Computed values

the (50-52) twin boundary in WC-type MoP
functional: LAK + Landauer transport
remark: the same calculation in r2SCAN missed its lab check on pure metals' clean boundaries; a lower structure may exist; may depend on the cell's size
specific resistance: 3.00 fΩ m²
mean electron reflection probability: 64.6 %
Landauer conductance per area: 0.2153 ×10¹⁵ S/m²

the fcc Ir(111) / 7 atomic planes of bcc Ta(110) / fcc Ir(111) junction, listed from the bottom up, matched at 6:5:6 surface cells, strained by up to 0.9%, each crystal's close-packed rows turned from the last one's by 19° then 19°, the two leads twinned
functional: LAK + Landauer transport
remark: the same calculation in r2SCAN missed its lab check on sharp joins of pure metals; an idealized interface
specific resistance: 1.57 fΩ m²
mean electron reflection probability: 74.4 %
Landauer conductance per area: 0.4755 ×10¹⁵ S/m²

the C11b MoSi2(110) / 3 atomic planes of Ta-terminated rock-salt TaN(111) / C11b MoSi2(110) junction, listed from the bottom up, matched at 3:7:3 surface cells, strained by up to 3.3%, each crystal's close-packed rows turned from the last one's by 19° then 19°
functional: LAK + Landauer transport
remark: the same calculation in r2SCAN missed its lab check on sharp joins of pure metals; an idealized interface; sensitive to the cell, as the crystal has few channels
specific resistance: 19.1 fΩ m²
mean electron reflection probability: 67.2 %
Landauer conductance per area: 0.03514 ×10¹⁵ S/m²

Rh2Si-terminated MnP-type RhSi(101) / 7.7 O atoms per nm² / Rh2Si-terminated MnP-type RhSi(101) junction, listed from the bottom up, close-packed rows parallel, the two leads twinned
functional: PBEsol + Landauer transport
remark: the same calculation in r2SCAN missed its lab check on sharp joins of pure metals; an idealized interface; may not be converged; sensitive to the cell, as the crystal has few channels; a lower structure may exist
specific resistance: 14.0 fΩ m²
mean electron reflection probability: 71.7 %
Landauer conductance per area: 0.05125 ×10¹⁵ S/m²

Σ41 (540)[001] symmetric tilt grain boundary in fcc Ag
functional: LAK + Landauer transport
remark: the same calculation in r2SCAN missed its lab check; a lower structure may exist; may depend on the cell's size
specific resistance: 0.0715 fΩ m²
mean electron reflection probability: 6.08 %
Landauer conductance per area: 0.8499 ×10¹⁵ S/m²

asymmetric (-1 0 -5)/(1 0 2) interface between two C54 TiSi2 grains misoriented by 22°, with a the shortest axis and c the longest
functional: PBEsol + Landauer transport
remark: the same calculation in r2SCAN missed its lab check on pure metals' clean boundaries
specific resistance: 1.88 fΩ m²
mean electron reflection probability (incident from the (-1 0 -5) grain): 50.7 %
mean electron reflection probability (incident from the (1 0 2) grain): 54.0 %
Landauer conductance per area: 0.2790 ×10¹⁵ S/m²

extrinsic stacking fault on (1 1 1) with displacement vector 1/6[1 1 -2] on each of two planes in fcc Rh
functional: PBEsol + Landauer transport
remark: the same calculation in r2SCAN missed its lab check
specific resistance: 0.0710 fΩ m²
mean electron reflection probability: 13.5 %
Landauer conductance per area: 1.903 ×10¹⁵ S/m²

Sc substituting for Al at the asymmetric 35.4° grain boundary (1 -4 1)/(-11 -4 5) (Σ27) in L12 Al3Sc, lowest arrangement found, 3.76 antisite atoms per nm²
functional: PBEsol + Landauer transport
remark: the same calculation in r2SCAN missed its lab check on pure metals' clean boundaries
specific resistance: 2.08 fΩ m²
mean electron reflection probability (incident from the (1 -4 1) grain): 54.8 %
mean electron reflection probability (incident from the (-11 -4 5) grain): 53.9 %
Landauer conductance per area: 0.2618 ×10¹⁵ S/m²

Σ65 (11 3 0)[001] symmetric tilt grain boundary in bcc W
functional: PBEsol + spin-orbit coupling + Landauer transport
remark: the same calculation in r2SCAN missed its lab check
specific resistance: 1.08 fΩ m²
mean electron reflection probability: 46.7 %
Landauer conductance per area: 0.4312 ×10¹⁵ S/m²

the asymmetric 40.5° grain boundary (5 -14 3)/(-5 -13 6) (Σ23) in fcc Au
functional: LAK + Landauer transport
remark: the same calculation in r2SCAN missed its lab check; a form of nearly equal energy has another resistance
specific resistance: 0.236 fΩ m²
mean electron reflection probability: 17.1 %
Landauer conductance per area: 0.7254 ×10¹⁵ S/m²

hcp Ru(0001) / 3.1 O atoms per nm² / CsCl-type RuAl(110) junction, listed from the bottom up, matched at 15:8 surface cells, strained by up to 2%, close-packed rows parallel
functional: r2SCAN + Landauer transport
remark: this method missed its lab check on sharp joins of pure metals; an idealized interface; it has moments that may be an artifact
specific resistance: 1.35 fΩ m²
mean electron reflection probability (incident from the lower Ru): 70.3 %
mean electron reflection probability (incident from the upper RuAl): 63.5 %
Landauer conductance per area: 0.4941 ×10¹⁵ S/m²

B20 CoSi(001) / 7 atomic planes of Ta-terminated rock-salt TaN(111) / B20 CoSi(001) junction, listed from the bottom up, matched at 5:12:5 surface cells, strained by up to 2.7%, each crystal's close-packed rows turned from the last one's by 7° then 7°
functional: PBEsol + Landauer transport
remark: the same calculation in r2SCAN missed its lab check on sharp joins of pure metals; an idealized interface; may not be converged; sensitive to the cell, as the crystal has few channels; its magnetic state is unsure
specific resistance: 31.3 fΩ m²
mean electron reflection probability: 71.1 %
Landauer conductance per area: 0.02275 ×10¹⁵ S/m²

3.4 Cl atoms per nm² between two CsCl-type NiAl(110) crystals, listed from the bottom up, close-packed rows parallel
functional: LAK + Landauer transport
remark: the same calculation in r2SCAN missed its lab check on sharp joins of pure metals; an idealized interface; a lower structure may exist
specific resistance: 0.991 fΩ m²
mean electron reflection probability: 50.4 %
Landauer conductance per area: 0.5083 ×10¹⁵ S/m²

7 F atoms per nm² between two MnP-type NiSi(010) crystals, listed from the bottom up, close-packed rows parallel
functional: PBEsol + Landauer transport
remark: the same calculation in r2SCAN missed its lab check on sharp joins of pure metals; an idealized interface; a lower structure may exist
specific resistance: 2.13 fΩ m²
mean electron reflection probability: 54.8 %
Landauer conductance per area: 0.2576 ×10¹⁵ S/m²

6.7 Cl atoms per nm² between two CsCl-type RuSi(110) crystals, listed from the bottom up, close-packed rows parallel
functional: LAK + Landauer transport
remark: the same calculation in r2SCAN missed its lab check on sharp joins of pure metals; an idealized interface
specific resistance: 9.15 fΩ m²
mean electron reflection probability: 79.8 %
Landauer conductance per area: 0.08723 ×10¹⁵ S/m²

Σ3 (111)[1-10] symmetric tilt grain boundary (coherent twin) in fcc Ir
functional: PBEsol + Landauer transport
remark: the same calculation in r2SCAN missed its lab check
specific resistance: 0.0956 fΩ m²
mean electron reflection probability: 15.5 %
Landauer conductance per area: 1.620 ×10¹⁵ S/m²

bcc Mo(110)/melt-quenched Ti2ON/bcc Mo(110) junction with a Ti2ON thickness of about 10 Å, the lowest in energy of 3 small samples, listed from the bottom up, close-packed rows parallel
functional: LDA + Landauer transport
remark: the same calculation in r2SCAN missed its lab check on sharp joins of pure metals; a learned potential made the glass; its magnetic state is unsure
specific resistance: 3.71 fΩ m²
mean electron reflection probability: 81.8 %
Landauer conductance per area: 0.2207 ×10¹⁵ S/m²

(11-25)[1-100] symmetric tilt grain boundary of hcp Re
functional: PBEsol + Landauer transport
remark: the same calculation in r2SCAN missed its lab check
specific resistance: 0.967 fΩ m²
mean electron reflection probability: 57.6 %
Landauer conductance per area: 0.5960 ×10¹⁵ S/m²

asymmetric 43.2° grain boundary (5 -8 4)/(-10 -2 1) (Σ35) in CsCl-type RhAl
functional: LAK + Landauer transport
remark: the same calculation in r2SCAN missed its lab check on pure metals' clean boundaries
specific resistance: 3.51 fΩ m²
mean electron reflection probability (incident from the (5 -8 4) grain): 58.2 %
mean electron reflection probability (incident from the (-10 -2 1) grain): 61.6 %
Landauer conductance per area: 0.1709 ×10¹⁵ S/m²

Al-terminated θ-CuAl2(110) / CsCl-type RhAl(110) junction, listed from the bottom up, matched at 5:8 surface cells, strained by up to 0.4%, each crystal's close-packed rows turned from the last one's by 22°
functional: PBEsol + Landauer transport
remark: the same calculation in r2SCAN missed its lab check on sharp joins of pure metals; an idealized interface
specific resistance: 2.55 fΩ m²
mean electron reflection probability (incident from the lower CuAl2): 74.7 %
mean electron reflection probability (incident from the upper RhAl): 43.9 %
Landauer conductance per area: 0.2329 ×10¹⁵ S/m²

hcp-Zr (31-44) twin GB
functional: r2SCAN + Landauer transport
remark: this method missed its lab check; a lower structure may exist; may depend on the cell's size
specific resistance: 2.82 fΩ m²
mean electron reflection probability: 59.2 %
Landauer conductance per area: 0.2101 ×10¹⁵ S/m²

the Si-terminated fluorite NiSi2(111) / 4 atomic planes of hcp Ru(0001) / Si-terminated fluorite NiSi2(111) junction, listed from the bottom up, matched at 7:13:7 surface cells, strained by up to 2.2%, each crystal's close-packed rows turned from the last one's by 5° then 5°, the two leads aligned
functional: r2SCAN + Landauer transport
remark: this method missed its lab check on sharp joins of pure metals; an idealized interface
specific resistance: 4.05 fΩ m²
mean electron reflection probability: 71.0 %
Landauer conductance per area: 0.1755 ×10¹⁵ S/m²

the hcp Ru(10-10) / 6.9 O atoms per nm² / hcp Ru(10-10) junction, listed from the bottom up, close-packed rows parallel
functional: LAK + Landauer transport
remark: the same calculation in r2SCAN missed its lab check on sharp joins of pure metals; an idealized interface
specific resistance: 0.715 fΩ m²
mean electron reflection probability: 50.3 %
Landauer conductance per area: 0.7041 ×10¹⁵ S/m²

bcc Mo(110)/fcc Rh(111) interface, listed from the bottom up, matched at 9:11 surface cells, strained by up to 2.2%, each crystal's close-packed rows turned from the last one's by 5°
functional: LAK + Landauer transport
remark: the same calculation in r2SCAN missed its lab check; an idealized interface
specific resistance: 1.02 fΩ m²
mean electron reflection probability (incident from the lower Mo): 45.5 %
mean electron reflection probability (incident from the upper Rh): 74.3 %
Landauer conductance per area: 0.5873 ×10¹⁵ S/m²

the Σ5 (001) twist grain boundary in C11b WSi2
functional: r2SCAN + Landauer transport
remark: this method missed its lab check on pure metals' clean boundaries; a lower structure may exist; sensitive to the cell, as the crystal has few channels; may not be converged
specific resistance: 18.6 fΩ m²
mean electron reflection probability: 71.5 %
Landauer conductance per area: 0.03842 ×10¹⁵ S/m²

fcc Rh(001) / 4 atomic planes of rock-salt TiN(001) / fcc Rh(001) junction, listed from the bottom up, matched at 5:4:5 surface cells, strained by up to 0.3%, each crystal's close-packed rows turned from the last one's by 27° then 27°
functional: PBEsol + Landauer transport
remark: the same calculation in r2SCAN missed its lab check on sharp joins of pure metals; an idealized interface
specific resistance: 2.36 fΩ m²
mean electron reflection probability: 84.8 %
Landauer conductance per area: 0.3592 ×10¹⁵ S/m²

the Al-rich antiphase boundary on (1 1 1) with displacement vector 1/2[1 -1 1] in CsCl-type OsAl
functional: LAK + Landauer transport
remark: the same calculation in r2SCAN missed its lab check on pure metals' clean boundaries
specific resistance: 1.42 fΩ m²
mean electron reflection probability: 65.8 %
Landauer conductance per area: 0.4645 ×10¹⁵ S/m²

asymmetric 35.4° grain boundary (1 -4 1)/(-11 -4 5) (Σ27) in fluorite CoSi2
functional: LAK + Landauer transport
remark: the same calculation in r2SCAN missed its lab check on pure metals' clean boundaries; may depend on the cell's size
specific resistance: 2.39 fΩ m²
mean electron reflection probability (incident from the (1 -4 1) grain): 65.2 %
mean electron reflection probability (incident from the (-11 -4 5) grain): 65.7 %
Landauer conductance per area: 0.2743 ×10¹⁵ S/m²

Σ3(774)/(558)[1-10] asymmetric tilt GB in bcc Mo
functional: r2SCAN + Landauer transport
remark: this method missed its lab check; may not be converged
specific resistance: 0.846 fΩ m²
mean electron reflection probability: 50.4 %
Landauer conductance per area: 0.5960 ×10¹⁵ S/m²

the Σ3 (112)[1-10] symmetric tilt grain boundary (coherent twin) in bcc V
functional: PBEsol + Landauer transport
remark: the same calculation in r2SCAN missed its lab check; its magnetic state is unsure
specific resistance: 0.284 fΩ m²
mean electron reflection probability: 38.1 %
Landauer conductance per area: 1.342 ×10¹⁵ S/m²

Σ29 (423)[11-2] symmetric tilt grain boundary in fcc Cu
functional: PBEsol + Landauer transport
remark: the same calculation in r2SCAN missed its lab check
specific resistance: 0.249 fΩ m²
mean electron reflection probability: 22.0 %
Landauer conductance per area: 0.8816 ×10¹⁵ S/m²

the bcc W(110) / 6 atomic planes of Ta-terminated anti-CdI2-type Ta2N(0001) / bcc W(110) junction, listed from the bottom up, matched at 9:8:9 surface cells, strained by up to 2.1%, close-packed rows parallel
functional: PBEsol + Landauer transport
remark: the same calculation in r2SCAN missed its lab check on sharp joins of pure metals; an idealized interface
specific resistance: 2.32 fΩ m²
mean electron reflection probability: 67.1 %
Landauer conductance per area: 0.2890 ×10¹⁵ S/m²